1. P-3m1 Ge2Sb2Te5(0001) on P63/mmc WSe2(0001): r2SCAN+rVV10 with HSE06 band edges valence offset (film less substrate) 0.331 eV, conduction offset (film less substrate) -0.752 eV
2. I-42d CuGaTe2(110) covered by Fm-3m Au(110): r2SCAN+rVV10 shortest distance across 2.60 Å, interface dipole 0.271 eV
3. I4/mmm Ba2ZnN2(001) covered by F-43m ZnSe(110): r2SCAN+rVV10 work of separation 0.374 J/m², shortest distance across 3.47 Å, interface dipole 2.15 eV
4. R-3m RbPrSe2(10-11) on Fd-3m Si(111), lattice match 3: r2SCAN+rVV10 with HSE06 band edges (remark: 4f levels left out) valence offset (film less substrate) -1.64 eV, conduction offset (film less substrate) -0.237 eV
5. F-43m TaRuSb(100) on P-3m1 Mg3Sb2(10-11): r2SCAN+rVV10 with HSE06 band edges valence offset (film less substrate) -0.288 eV, conduction offset (film less substrate) 0.441 eV
6. Pm-3n Nb3Sn(110) covered by Im-3m Na(110), lattice match 2: r2SCAN+rVV10 work of separation 1.22 J/m², shortest distance across 3.03 Å, contact potential -1.81 eV
7. P-421m BaTe3(001) on P-43m Cu3NbS4(100): r2SCAN+rVV10 with HSE06 band edges valence offset (film less substrate) -0.557 eV, conduction offset (film less substrate) -1.75 eV
8. Fm-3m HoS(100) covered by Im-3m Li(100): r2SCAN+rVV10 work of separation 0.854 J/m², shortest distance across 2.34 Å, contact potential 0.652 eV
9. Fd-3m Ge(100) covered by P4/nmm BaZrN2(001): r2SCAN+rVV10 shortest distance across 2.00 Å, interface dipole -4.68 eV
10. Fd-3m Ge(110) covered by R-3m KDyS2(10-14): r2SCAN+rVV10 work of separation 0.588 J/m², shortest distance across 2.45 Å, interface dipole -1.47 eV
11. Si/Ge heterostructure, strained to Si0.25Ge0.75 (001): HSE06 with spin–orbit coupling electron barrier from the first layer into the second 0.727 eV, hole barrier from the first layer into the second -0.651 eV, calculated first layer's gap 0.627 eV, calculated second layer's gap 0.704 eV [lab value: the interface of Ge with Si (amorphous): conduction band offset 0.5 eV (Si's edge is the higher, film, a-Si/a-Ge, from optical gaps and measured zero valence offset); the interface of Si with Ge: valence band offset 0.83 eV (Ge's edge is the higher, (100) face, pseudomorphic, strained Ge on Si substrate, X-ray photoelectron spectroscopy)]
12. AlSb/AlSb0.6875As0.3125 heterostructure, strained to AlSb (001): HSE06 with spin–orbit coupling electron barrier from the first layer into the second -0.291 eV, hole barrier from the first layer into the second 0.0309 eV, calculated first layer's gap 1.54 eV, calculated second layer's gap 1.28 eV
13. Pna21 BiInO3(100) on F-43m ZnS(100): r2SCAN+rVV10 with HSE06 band edges valence offset (film less substrate) -0.226 eV, conduction offset (film less substrate) 0.208 eV
14. MoO2Br2 homobilayer: r2SCAN+rVV10 (remark: this method failed a lab check: normal stiffness) normal stiffness 42.4 GPa/nm
15. P-3m1 SnSe2(0001) covered by P4/nmm ThOSe(001): r2SCAN+rVV10 work of separation 0.247 J/m², shortest distance across 3.59 Å, interface dipole -0.125 eV
16. Pm-3m NbIr3(110) covered by Im-3m Nb(110), lattice match 3: r2SCAN+rVV10 work of separation 6.17 J/m², shortest distance across 2.57 Å, contact potential -0.0154 eV
17. bilayer with ZrSe2 on top of MoTeS: HSE06 with r2SCAN's spin-orbit shift calculated lower sheet's gap 1.49 eV, calculated upper sheet's gap 1.08 eV
18. Im-3m Mo(110) covered by Fd-3m ZrW2(110): r2SCAN+rVV10 work of separation 5.13 J/m², shortest distance across 2.63 Å, contact potential -0.687 eV
19. R-3m MgCN2(01-12) on Pnma SrCaSn(001), lattice match 3: r2SCAN+rVV10 with HSE06 band edges valence offset (film less substrate) -3.49 eV, conduction offset (film less substrate) 0.920 eV
20. bilayer with Bi2Te2Se on top of In2Se3-oct: HSE06 with r2SCAN's spin-orbit shift calculated lower sheet's gap 1.50 eV
21. C2/m BiSe2(100) covered by P-3m1 TiSe2(0001): r2SCAN+rVV10 shortest distance across 2.99 Å, interface dipole 0.131 eV
22. Fm-3m KF(100) on Fm-3m SrO(100), lattice match 2: r2SCAN+rVV10 with HSE06 band edges valence offset (film less substrate) -3.46 eV, conduction offset (film less substrate) 0.169 eV
23. I41/amd ThCl4(001) on C2/m Ga2O3(100): r2SCAN+rVV10 with HSE06 band edges valence offset (film less substrate) 0.189 eV, conduction offset (film less substrate) 1.10 eV
24. R-3m PtCoO2(01-12) on Im-3m W(110): r2SCAN+rVV10 work of separation 3.98 J/m², shortest distance across 2.00 Å, contact potential -0.0342 eV
25. P4/nmm PrOCl(001) on Fm-3m CaSe(100), fit 2: r2SCAN+rVV10 with HSE06 band edges (remark: 4f levels left out) valence offset (film less substrate) -3.02 eV, conduction offset (film less substrate) 0.0240 eV
26. I-42m Cu2HgSiTe4(001) covered by Fd-3m Ti2C(100): r2SCAN+rVV10 shortest distance across 2.71 Å, interface dipole -0.785 eV
27. AlP0.9375As0.0625/Ga0.1875Al0.8125P heterostructure, strained to GaP (001): HSE06 with spin–orbit coupling electron barrier from the first layer into the second 0.118 eV, hole barrier from the first layer into the second -0.0454 eV, calculated first layer's gap 2.14 eV, calculated second layer's gap 2.21 eV
28. FeB-type TiSi (Pnma): r²SCAN density 4.28 g/cm³, energy above competing phases -45 meV/atom, cohesive energy 5.47 eV/atom, states at Fermi level 0.24 per eV per atom [lab value: density 4.24 g/cm³ (yeite, FeB type, single crystal, calculated from EBSD cell and empirical formula)]
29. I4/mmm Ca2ZnN2(001) on F-43m BN(100): r2SCAN+rVV10 with HSE06 band edges valence offset (film less substrate) -0.695 eV, conduction offset (film less substrate) -4.89 eV
30. GaP0.375As0.625/Al0.5625Ga0.4375As0.9375P0.0625 heterostructure, strained to GaAs0.6875P0.3125 (001): HSE06 with spin–orbit coupling electron barrier from the first layer into the second -0.0754 eV, hole barrier from the first layer into the second 0.157 eV, calculated first layer's gap 1.78 eV, calculated second layer's gap 1.86 eV
31. Fm-3m YSb(100) on R-3m PtCoO2(0001), fit 2: r2SCAN+rVV10 work of separation 3.91 J/m², shortest distance across 2.53 Å, contact potential -1.22 eV
32. P-4m2 AlInAs2(112) [zincblende (110)] on Fm-3m BaTe(100): r2SCAN+rVV10 with HSE06 band edges valence offset (film less substrate) 0.155 eV, conduction offset (film less substrate) -0.490 eV